Computed values

P substituting for S (site 3 of 3) in Pt2S3Se5Ti2 in Pm, #6 (1 in 6) was studied in r2SCAN+SOC, where its density of states within about 0.4 eV of the Fermi level equals 0.304 states/eV per atom.
Within HSE12, a neutral vanadium vacancy (site 4 of 4) in MoSSe9V4 in R3m, #160 (45-atom cell) is found to have a net spin moment of the cell of 7.001 μB and a largest spin moment on one atom of 1.447 μB.
Within DFT-r2SCAN, Ni substituting for Co in CoFe6Pt in Pmmm, #47 (1 in 4) is found to have a lattice constant a of 2.886 Å, a lattice constant b of 4.141 Å, a lattice constant c of 8.233 Å, a mean distance from the doped site to its 8 nearest neighbours of 2.489 Å and a change in volume per atom of 0.166 %.
The (10-10) surface of GaHf2N in P6_3/mmc, #194 (11.0 Å film) was studied in r2SCAN+SOC, where its density of states within about 0.2 eV of the Fermi level equals 0.436 states/eV per atom.
CdHg3MgO5 in Cm, #8 was studied in DFT-r2SCAN, where its volume equals 13.4 Å³ per atom.
CaFNSr in R3m, #160 was studied in optB86b-vdW (remark: doubtful), where its hole mass (harmonic mean over directions) equals 3.015 m_e.
CsNaLi4Bi2 in P3m1 was studied in DFT-HSE06, where its volume equals 31.2 Å³ per atom.
The (10-10) surface of Y2Pt3Cu in P63/mmc (14.1 Å film) was studied in r2SCAN+SOC (remark: doubtful: it includes the strain energy of another functional's geometry), where its surface energy equals 1.70 J/m².
Within WC, a neutral Ru vacancy in Au2RuZr in P4/mmm, #123 (32-atom cell) (remark: doubtful) is found to have a density of states within about 0.4 eV of the Fermi level of 0.457 states/eV per atom.
Within DFT-HSE06, Ga substituting for Sn (next to 1 Ge and 3 Sn) in Ge2Si5Sn5 in Pm, #6 (1 in 10) is found to have a density of states within about 0.4 eV of the Fermi level of 0.091 states/eV per atom.
Within GAM, Ba8CuPt15 in R-3m, #166 is found to have a density of states within about 0.4 eV of the Fermi level of 0.440 states/eV per atom.
Within r2SCAN+SOC, the (100) surface of AuIn8 in I4/mmm (19.6 Å film) is found to have a work function of 3.94 eV.
Within DFT-HSE06, the (11-20) surface of Ag2Cu3Pt in R3m, #160 (8.1 Å film) is found to have a work function of 4.30 eV.
Within r2SCAN-L, AsLa2P in P4/mmm, #123 (remark: doubtful: it includes the strain energy of another functional's geometry) is found to have a formation energy of -1.77 eV per atom.
Within DFT-r2SCAN, Sc5SiSe2S3 in C2/m is found to have a volume of 20.7 Å³ per atom.
Within vdW-DF3-opt2, Ga substituting for Zn in Ca2Rh3Zn in R-3m, #166 (1 in 4) is found to have a density of states within about 0.4 eV of the Fermi level of 0.819 states/eV per atom.